DFT results

## ordered RbAuSe0.5Te0.5(010) slab [Amm2], d_slab = 7.0 Å
HSE06 results
avg. NN distance r_NN: 2.807 Å
slab thickness d between the centres of the outermost atoms: 4.384 Å
smallest interatomic separation: 2.446 Å